Computed values

HSE06 gives the neutral point defect In_As in Al1 As1 In1 Sb1 (No. 59) (32-atom cell, chemical potentials of the pure elements) (remark: doubtful: it includes the strain energy of another functional's geometry) an E_form of 0.07 eV.
HSE06 gives the point defect Ce_Nb (4-fold site) in gamma-Nb4N3 (5% Ce doping) an electronic DOS in a window of about ±0.4 eV centered on the Fermi energy of 0.349 states/eV per atom.